1. zincblende SiGe: optB86b-vdW (remark: doubtful: the k-points may have missed a band edge, or a crossing of bands) electron effective mass 0.28 mₑ
2. monoclinic InGa3O6 (Cm, monoclinic), biaxially strained by +1% in the (001) plane: GFN1-xTB (tight binding) energy difference ΔE with respect to the unstrained lattice 1.720 meV per atom, ⟨σ∥⟩ (tension positive) 2.287 GPa
3. monoclinic RhAg2Cu2Al5 (Cm, monoclinic), [001]–[010] shear strain: +3%: GGA-PBE average nearest-neighbor distance 2.532 Å, shortest center-to-vertex distance in the Ag coordination polyhedron 2.611 Å, first-shell Ag bond distance (max.) 2.930 Å
4. tetragonal Cd3SeTe2 (I-4m2, tetragonal): HSE06@PBE calculated Eg^dir 1.295 eV